With rev-vdW-DF2, we obtain for the reaction Zr(CH3)CpCl2* → ZrCpCl2* + CH3* on Al-terminated D023-ZrAl3(110) a zirconium-carbon distance in the activated complex (bond being broken) of 3.31 Å, a rigid-slab imaginary frequency at the first-order saddle point, given as a positive number of 57 cm^-1, a net Bader charge on the adsorbate in the activated complex of -1.12 e and a zero-point vibrational energy correction to the forward reaction barrier of -0.01 eV.
With ωB97X-D3(BJ), we obtain for an intermediate complex in the gas-phase oxidative addition reaction of Pt(CH$_{3}$)$_{2}$ with SiHCl$_{3}$ yielding PtH(SiCl$_{3}$)(CH$_{3}$)$_{2}$ (singlet, with both the old and the new bonds) a length of the Si–H bond that is cleaved in the reaction of 1.64 Å, a MBO(Si–H) for the bond broken during the reaction of 0.56, a Pt–Si separation for the bond created by the reaction of 2.27 Å, a MBO of the Pt–Si bond that forms in the reaction of 0.78, a Pt–H separation for the bond created by the reaction of 1.74 Å and a MBO of the Pt–H bond that forms in the reaction of 0.37.
With optB88-vdW//rev-vdW-DF2, we obtain for the reaction Ni(CH2CHCH2)(Cp)* → Ni(CH2CHCH)(Cp)* + H* on Ni-terminated δ-Ni2Si(100) (axes b < a < c) precovered with 1.9 CH2CHCH2 per nm² (1.05 nm² cell) (remark: the same calculation in rev-vdW-DF2 missed its lab check on clean surfaces' barriers; the layer rearranges into a higher form than its reference, and a lower one may exist) a saddle-point energy with respect to the gaseous reactant of -1.20 eV.
Calculations on a C atom (in C2H6N; bonded to 3 H and N; one of 2 alike) of the adsorbed product of the step ZrCp(NMe2)3 → Zr(C5H5)(NMe2)2* + NMe2* on bare Ge(100) p(2×2) surface with tilted dimers (coverage 0.78 per nm²) with HSE06 ΔSCF on r2SCAN+rVV10 geometries (remark: its lab check passed, but had no case like this; the product may have lower forms) yield a C 1s BE (vs. E$_{vac}$ of the adsorbate-free surface, one-point calibration to experiment) of 289.89 eV.
With rev-vdW-DF2, we obtain for an ordered monolayer of the phosphonic acid C18H39O3P (R-PO(OH)2 → RPO3* + H2, R = octadecyl) on bare Al(111) surface (3.63 molecules per nm², 1 per cell) a number of gauche torsions along the tails, N$_{g}$ of 0 per cell, an average number of molecule–surface bonds of 3 per molecule and an avg. bond length, adsorbate O to substrate Al of 1.85 Å.
Calculations on perovskite SrTiO3 with 4 Ca for Sr in 8 formula units (one quasi-random cell, (111) film at -2% biaxial strain, space group P1) with r2SCAN+rVV10 (remark: not checked against measurements) yield a fractional contribution of oxygen to the valence band edge of 0.96 and a normalised weight w_Ti at the conduction band edge of 0.94.
With HSE06 on r2SCAN geometries, we obtain for an O atom (neighbours Zn at 1.90 Å (which has 4 O), Zn at 1.96 Å (4 O), Zn at 1.96 Å (4 O); 5.65 Å from the defect) at an O vacancy holding one H (charge 0; as H on metal; the missing O was bonded to 2 Ga and 1 Zn; nearest metals Zn at 1.6 Å, Ga at 2.0 Å, Ga at 2.6 Å, Ga at 3.2 Å and Zn at 3.2 Å) in amorphous ternary oxide containing gallium and zinc in a mole ratio of 1 to 2 (remark: a learned potential made the glass; it may ionize in a larger cell; this form is never the stable one in HSE06) a s-projected atomic spin population (PAW sphere) of 0.006 electrons and a p component of the local spin magnetization in the PAW sphere of 0.048 electrons.
Calculations on an O atom (bonded to 3 Ga at 1.86 to 1.96 Å) (the 3rd highest in coupling of 3 such) in amorphous ternary oxide containing gallium and zinc in a mole ratio of 5 to 1 (defect-free, quenched sample 8) with r2SCAN with semicore states (remark: such values missed their lab check; a learned potential made the glass) yield a ¹⁷O quadrupole coupling constant (C_Q) of 3.56 MHz.